First-principles data

bare W(110) versus amorphous Si3N4 with 4.3 NH2 and 4.3 NH per nm², initial uptake of bis(cyclopentadienyl)dimethylhafnium after the inhibitor acetic acid (100 Pa; a layer with a one-molecule gap in each cell wherever it stays), precursor at 10 Pa by transition-state theory on optB88-vdW//r2SCAN+rVV10 (no better than guessing on published processes) (remark: r2SCAN+rVV10 missed its lab check on sticking probabilities; first steps on ideal surfaces, not a film's selectivity; one patch of a glass that a learned potential made; the slab has a lower form; this approach missed its lab check on selectivity; uptake on Si3N4 may be too low; uptake on W(110) may be too low) → log10 of the relative uptake rate on W(110) versus Si3N4 at 150 °C -32.9, log10 of the relative uptake rate on W(110) versus Si3N4 at 250 °C -26.8, log10 of the relative uptake rate on W(110) versus Si3N4 at 350 °C -22.6